Computed values

rev-vdW-DF2 run on rhombohedral BrIPb [R3m], 2D sheet, 1 layer (remark: doubtful) finished: E_vac − E_CBM = 4.01 eV
LAK run on orthorhombic GeSi5W3 [Fmm2], As_{Si} (next to 3 Ge, 2 Si and 5 W), 1 in 15 finished: electronic density of states near the Fermi level (within about 0.4 eV) = 0.136 states/eV per atom